Simulation summary

At the r²SCAN+rVV10 level, PdSeBr2 (P-1) shows an E_form of -0.34 eV atom⁻¹. At the DFT (LDA) level, Sc(SCN)S (P21/m) shows an E_form of -0.85 eV atom⁻¹. According to hybrid DFT (HSE06), AuLi3Te2 (Ibam) has an E_form of -0.89 eV atom⁻¹. At the hybrid DFT (HSE06) level, sulvanite-type TaCu3Se4 shows an E_form of -0.67 eV atom⁻¹.